Computed values

When BaTb2O4 in Pnma (at 600 K) is calculated with r²SCAN, the 50% thermal conductivity accumulation frequency at 100 nm grain size is 67 cm^-1 and the 90% thermal conductivity accumulation frequency at 100 nm grain size is 144 cm^-1.

We ran r²SCAN on barium indium oxide in Pmm2 (at 300 K) and found that its 50% thermal conductivity accumulation frequency at 100 nm grain size is 66 cm^-1 and its 90% thermal conductivity accumulation frequency at 100 nm grain size is 288 cm^-1.

When Mg2ZnN2 in I4/mmm (at 600 K) is calculated with r²SCAN, the 50% thermal conductivity accumulation frequency at 100 nm grain size is 148 cm^-1 and the 90% thermal conductivity accumulation frequency at 100 nm grain size is 391 cm^-1.

We ran r2SCAN+rVV10 on TiSb3S8 in R-3m (at 600 K) and found that its 50% thermal conductivity accumulation frequency at 100 nm grain size is 44 cm^-1 and its 90% thermal conductivity accumulation frequency at 100 nm grain size is 137 cm^-1.

We ran r2SCAN+rVV10 on double perovskite Cs2AgAuCl6 in I4/mmm (at 300 K) and found that its 50% thermal conductivity accumulation frequency at 100 nm grain size is 31 cm^-1 and its 90% thermal conductivity accumulation frequency at 100 nm grain size is 80 cm^-1.

We ran r²SCAN on Ba2SrY2Cu2PtO10 in C2/m (at 600 K) and found that its 50% thermal conductivity accumulation frequency at 100 nm grain size is 72 cm^-1 and its 90% thermal conductivity accumulation frequency at 100 nm grain size is 353 cm^-1.

We ran r²SCAN on PbMgO3 in R3c (at 600 K) and found that its 50% thermal conductivity accumulation frequency at 100 nm grain size is 71 cm^-1 and its 90% thermal conductivity accumulation frequency at 100 nm grain size is 256 cm^-1.

When α-cobaltous sulfate (at 300 K) is calculated with r2SCAN+U, the 50% thermal conductivity accumulation frequency at 100 nm grain size is 103 cm^-1 and the 90% thermal conductivity accumulation frequency at 100 nm grain size is 219 cm^-1.